atomistic model 3 of SiO2 on the (001) surface of silicon, O atom (bonded to 2 Si at 1.65 to 1.68 Å with an angle of 129°; 4.0 Å from the defect's centre; 0.1 Å into the Si from the interface) at a Si vacancy (charge -2; 3.4 Å into the Si from the interface) in a stack by r2SCAN ΔSCF on HSE06 geometries (remark: atoms' shifts narrowly missed their lab check; one small model of the interface) => O 1s CLS vs. the same atom with the defect absent -1.21 eV
amorphous In-Ga-Zn oxide (In:Ga:Zn = 1:3:6), O atom (neighbours Ga at 1.86 Å (which has 4 O), Ga at 1.90 Å (4 O), Zn at 2.05 Å (4 O), Zn at 2.10 Å (4 O)), defect-free, quenched sample 8 by r2SCAN ΔSCF (remark: not checked against measurements; a learned potential made the glass) => O 1s chemical shift in binding energy, referenced to the average of all O sites in the defect-free film 1.30 eV
rutile GeO2, pair made of a Ge vacancy defect and Sb on the Ge site, charge -3, atom: O with 2 Ge at 1.75 to 1.76 Å, 2.0 Å from the defect by HSE06 ΔSCF on r2SCAN geometries (remark: such values missed their lab check) => ΔEB(O 1s) relative to the perfect crystal -2.69 eV
amorphous 5:1:3 indium-gallium-zinc oxide, O atom (neighbours In at 2.14 Å (which has 6 O), In at 2.17 Å (5 O), In at 2.20 Å (6 O), Zn at 2.38 Å (5 O); 2.68 Å from the defect) at interstitial H (charge -1; as H on metal; nearest metals Zn at 1.7 Å, In at 1.9 Å, Zn at 2.6 Å, In at 3.2 Å and In at 3.3 Å) by LAK ΔSCF on r2SCAN geometries (remark: not checked against measurements; a learned potential made the glass; usually not the lowest form at this charge; includes a lasting rearrangement of the glass; without the cell's charged background, about 0.2 eV higher per unit of positive charge) => O 1s chemical shift in binding energy, referenced to the average of all O sites in the defect-free film -0.77 eV